crystal; symmetry; theory; ε2^inter(3 eV); ε2^inter(5 eV)
ScCuZn4; Pmma, no. 51; r2SCAN; 14; 6.7